Calculated properties

Q: What does r²SCAN give for cubic Mg<sub>4</sub>Cu<sub>3</sub>Sb<sub>4</sub> (100) (P-43m)?
A: The specific surface energy is 0.74 J/m^2.

Task: estimate the r²SCAN result for YZr3AlGe3 (Pmm2).
Answer: formation enthalpy -0.80 eV/atom

Q: What does r²SCAN+rVV10 give for tetragonal Ba<sub>4</sub>NTe<sub>2</sub>F (P4mm)?
A: The formation enthalpy is -2.05 eV/atom.

Q: What does HSE06 give for orthorhombic K<sub>7</sub>AgSc<sub>8</sub>Cl<sub>16</sub>F<sub>16</sub> (Fmm2)?
A: The theoretical energy band gap is 5.09 eV.

Q: What does our DFT code (PBEsol) give for Si: silicon with 2 B added and 4 Si removed, in charge state −1, structure 6ad983?
A: The relative energy (starting structure = 0) is -1.73 eV.

Q: What does HSE06 level and multiphonon plus radiative capture, with detailed balance give for Mg–P in Ga35In1N36?
A: The DLTS peak position is 545 K.

Q: What does optB86b-vdW give for rhombohedral ThOI<sub>2</sub> (R3m)?
A: The density is 7.26 g/cm³.

Q: What does VASP (PBEsol with hybrid band edges) give for germanium-doped GaSb containing 40 mol% AlSb, with a dopant concentration of 10^18.6 cm⁻³, after growth in 10^−3 bar of hydrogen at 450 °C and anion share 0 followed by annealing at 350 °C (remark: in holes, at the solubility limit)?
A: The doping limit in cm⁻³ (log10) is 19.51.